formula, symmetry, case, measured, functional, remark, result
padmaite (PdBiSe), -, "neutral interstitial H (H_i), simulation box of 24 atoms", -, r²SCAN, -, largest shift of a host atom 0.127 Å
tetragonal intermetallic MnFe2PtNi2, "P4mm, #99", -, -, GGA-PBEsol, not the ground state, bulk modulus 189 GPa
W2MoSe3STe2, Cm, -, -, PET-OMAD-S+D3(BJ) (machine-learned potential), -, shear modulus (Hill average) 47.89 GPa; Young's modulus (Hill average) 118.2 GPa; highest zone-centre vibration of the computed cell 388.6 cm⁻¹; energy of mixing from W2MoS4Te2 and W2MoSe4Te2 in the Cm structure -0.135 meV/atom; Poisson's ratio (Hill average) 0.234
MgV2ZrO6, R3, -, -, r2SCAN+rVV10, -, calculated widest gap near the Fermi level 0.268 eV; calculated gap between filled and empty levels 0.000 eV
hexagonal intermetallic Ti3FePd12, "P-6m2, #187", "neutral interstitial B (B_i), simulation box of 48 atoms", -, r²SCAN, -, density of states within about 0.4 eV of the Fermi level 0.366 states/eV per atom; spin polarisation near the Fermi level -26.98 %; largest spin moment on one atom 3.620 μB
hexagonal intermetallic Hf6FeIn2, "P-62m, #189", -, -, GGA-PBEsol, -, density of states within about 0.4 eV of the Fermi level 1.020 states/eV per atom
rhombohedral intermetallic CoAg, "R-3m, #166", "substitutional Zn on the Co site (Zn_Co), on 1 of 16 sublattice sites", -, GGA-PBEsol, -, density of states within about 0.4 eV of the Fermi level 1.073 states/eV per atom; spin polarisation near the Fermi level -72.15 %; net spin moment of the cell 24.66 μB; largest spin moment on one atom 1.772 μB
TiMoW4PtAl, Pm, -, -, r2SCAN-L, -, formation energy -0.12 eV per atom
TiZrTaSe6, R3, "sheet, 2 layers", -, r2SCAN+D3(BJ), -, density of states within about 0.2 eV of the Fermi level 0.436 states/eV per atom
WMoS3Se, -, "substitutional As on the S site (As_S) (site 2 of 3) in a sheet, 16.7% As substitution", -, r²SCAN, -, height between the outermost atoms 3.484 Å; mean distance from the doped site to its 3 nearest neighbours 2.565 Å; change in area per atom 1.144 %
monoclinic intermetallic Sr4Mg4GaSn3, "Pm, #6", -, -, SCAN+rVV10, doubtful: it includes the strain energy of another functional's geometry, formation energy -0.58 eV per atom
orthorhombic intermetallic TaVCo, "Ima2, #46", -, -, r²SCAN, -, volume 13.9 Å³ per atom
(100)-oriented orthorhombic intermetallic WPt5 surface, "Cmmm, #65", 5.8 Å thin film, -, GGA-PBEsol, -, surface energy 2.56 J/m²
tetragonal SrPt2ZnGe (strontium platinum zinc germanide), "I-4m2, #119", "(100)-oriented surface, 4.3 Å thin film", -, r²SCAN, -, density of states within about 0.2 eV of the Fermi level 0.452 states/eV per atom
(001)-oriented tetragonal intermetallic NbMo2 surface, "I4/mmm, #139", 14.3 Å thin film, -, optPBE-vdW, -, density of states within about 0.2 eV of the Fermi level 1.185 states/eV per atom
tetragonal BaCu2GaS4 (barium copper gallium sulfide), "I-42m, #121", "(100)-oriented surface, 9.5 Å thin film", -, HSE, doubtful: the cell's symmetry or starting geometry may have kept it from a lower structure, density of states within about 0.2 eV of the Fermi level 0.450 states/eV per atom
(001)-oriented monoclinic niobium dioxide surface, "P2_1/c, #14", 10.1 Å thin film, bulk NbO2 (I41/a): band gap = 0.88 eV, LDA, -, calculated band gap 0.38 eV
rhombohedral Hf6C5 (hafnium carbide), "R-3m, #166", "neutral C vacancy (V_C) (3-fold site), supercell of 33 atoms, under carbon-rich conditions", -, r²SCAN, -, formation energy 2.76 eV
tetragonal intermetallic CaLa2Pd3, "P4/mmm, #123", "substitutional Y on the La site (Y_La), on 1 of 8 sublattice sites", -, LDA, doubtful: it includes the strain energy of another functional's geometry, substitution energy -0.36 eV
hexagonal Ti3ZnN (titanium zinc nitride), "P6_3/mmc, #194", "(10-10)-oriented surface, 14.7 Å thin film", -, GGA-PBEsol, -, density of states within about 0.2 eV of the Fermi level 0.686 states/eV per atom
tetragonal germanium disulfide, "I-42d, #122", "substitutional Sb on the Ge site (Sb_Ge), on 1 of 16 sublattice sites", -, mBJ, -, net spin moment of the cell 1 μB; largest spin moment on one atom 0.169 μB
intermetallic TiMo2, -, "(110) surface slab, approximately 11 Å thick, with Nb on the outermost Ti sites", -, GGA-PBEsol, -, mean distance to the nearest neighbour 2.650 Å; height between the outermost atoms 8.798 Å; distance from a replaced site to the nearest atom of the rest of the film 2.721 Å
monoclinic Sr2AuBiO6 (strontium gold bismuth oxide), "C2/m, #12", "neutral Au vacancy (V_Au), simulation box of 50 atoms", -, HSE, -, calculated widest gap near the Fermi level 0.905 eV; calculated gap between filled and empty levels 0.612 eV; net spin moment of the cell 3 μB; largest spin moment on one atom 0.683 μB
V4Ru3Co, P4/mmm, "(110) surface, 4.2 Å film", -, GGA-PBEsol, -, surface energy 2.54 J/m²
rhombohedral Cs2K2ZnSb2 (cesium potassium zinc antimonide), "R-3m, #166", "neutral Sb-on-Zn antisite defect (Sb_Zn), simulation box of 28 atoms", -, r²SCAN, -, net spin moment of the cell 1 μB; largest spin moment on one atom 0.205 μB
rhombohedral intermetallic Zr3Ru4Ga, "R-3m, #166", "substitutional In on the Ga site (In_Ga), on 1 of 4 sublattice sites", -, r²SCAN, -, lattice constant a 4.539 Å; lattice constant c 22.19 Å; mean distance from the doped site to its 14 nearest neighbours 2.968 Å; change in volume per atom 1.040 %
Mg3BN3, P63/mmc, "Se substituting for B, 1 in 8", -, CAM-B3LYP, -, calculated gap between filled and empty levels 4.469 eV; net spin moment of the cell 1 μB; largest spin moment on one atom 0.183 μB
orthorhombic Hg7ZnTe8 (mercury zinc telluride), "Amm2, #38", "neutral Te vacancy (V_Te) (site 4 of 5), simulation box of 32 atoms", -, r²SCAN, -, mean outward shift of the defect site's first shell of neighbours -0.439 Å; largest shift of a host atom 3.248 Å
(010)-oriented orthorhombic intermetallic LuNi surface, "Pnma, #62", 4.0 Å thin film, -, r2SCAN+rVV10, -, surface energy 1.70 J/m²
monoclinic Ca3Y3P3TeS2, "Cm, #8", -, -, MACE-MPA-0 (machine-learned potential), -, bulk modulus 61 GPa
Rb2Sr4Bi2O9F, P1, close pair, -, HSE, -, calculated widest gap near the Fermi level 1.902 eV; calculated gap between filled and empty levels 1.902 eV
rhombohedral HfGe5N8, "R-3m, #166", "substitutional O on the N site (O_N) (next to 4 Ge), on 1 of 16 sublattice sites", -, r2SCAN+D3(BJ), -, substitution energy -1.30 eV